Q: What does r2SCAN+rVV10 give for a surface Si atom (bonded to 3 Si, and to N of the adsorbate; 0.5 Å below the adsorbate-free surface's top heavy atom) beside intact adsorbed MeNH2 on unpassivated silicon (100) in the p(2×2) tilted-dimer structure (adsorbed at a surface density of 0.85 × 10¹⁴ per cm²)?
A: The minimum bond distance r_min(Si–Si) is 2.36 Å, the largest bonded Si–Si distance is 2.40 Å and the Si–N(ads) bond length is 1.93 Å.